Calculated properties

CuZn₂AlSe₄ (101) in I-42m, top layer a half layer of Cu, then Se / DFT-r2SCAN / directionally averaged tensile surface stress -0.1 N/m
TiCu₃ (010) in Pmmn, top layer a half layer of Cu, then TiCu / DFT-r2SCAN / directionally averaged tensile surface stress 0.8 N/m
Heusler alloy Ru₂TiGe (111), top layer a half layer of Ti, then Ru / DFT-r2SCAN / directionally averaged tensile surface stress 1.8 N/m
Zr₂NiP (10-1) in P2₁/m, top layer NiP, then 2 Zr / DFT-r2SCAN / directionally averaged tensile surface stress 1.2 N/m